Calculated properties

Y2RhSi (space group Amm2) | anisotropic Eliashberg theory in r2SCAN | r2SCAN superconducting critical temperature from the anisotropic Eliashberg equations with any spin–orbit coupling (SOC) correction applied 1.2 K
Sc3Ge7 (space group Cmmm) | anisotropic Eliashberg theory in r2SCAN | r2SCAN superconducting critical temperature from the anisotropic Eliashberg equations with any spin–orbit coupling (SOC) correction applied 1.5 K
Nb2CuSi2 (space group P4/mbm), spin-orbit: if heavy | anisotropic Eliashberg theory in r2SCAN | r2SCAN superconducting critical temperature from the anisotropic Eliashberg equations with any spin–orbit coupling (SOC) correction applied 12.1 K
Ca3Pd4Ge4 (space group Immm), spin-orbit: if heavy | anisotropic Eliashberg theory in r2SCAN | r2SCAN superconducting critical temperature from the anisotropic Eliashberg equations with any spin–orbit coupling (SOC) correction applied 0.1 K
TbPdCu4 (space group P-6m2), spin-orbit: if heavy | anisotropic Eliashberg theory in r2SCAN | r2SCAN superconducting critical temperature from the anisotropic Eliashberg equations with any spin–orbit coupling (SOC) correction applied 0.0 K
Na2Sr3Pd (space group Cmmm) | anisotropic Eliashberg theory in r2SCAN | r2SCAN superconducting critical temperature from the anisotropic Eliashberg equations with any spin–orbit coupling (SOC) correction applied 0.0 K
MgCu4In (space group F-43m) | anisotropic Eliashberg theory in r2SCAN | r2SCAN superconducting critical temperature from the anisotropic Eliashberg equations with any spin–orbit coupling (SOC) correction applied 0.1 K
zirconium monoboride (space group R-3m) | anisotropic Eliashberg theory in r2SCAN | r2SCAN superconducting critical temperature from the anisotropic Eliashberg equations with any spin–orbit coupling (SOC) correction applied 0.0 K
V3AlC2 (space group P63/mmc) | anisotropic Eliashberg theory in r2SCAN | r2SCAN superconducting critical temperature from the anisotropic Eliashberg equations with any spin–orbit coupling (SOC) correction applied 0.0 K
CaCu10Zn2 (space group Fmmm) | anisotropic Eliashberg theory in r2SCAN | r2SCAN superconducting critical temperature from the anisotropic Eliashberg equations with any spin–orbit coupling (SOC) correction applied 0.0 K
SrCoGa4 (space group Pmma) | anisotropic Eliashberg theory in r2SCAN | r2SCAN superconducting critical temperature from the anisotropic Eliashberg equations with any spin–orbit coupling (SOC) correction applied 0.6 K
Ca2Pd6Be (space group Fm-3m) | anisotropic Eliashberg theory in r2SCAN | r2SCAN superconducting critical temperature from the anisotropic Eliashberg equations with any spin–orbit coupling (SOC) correction applied 0.0 K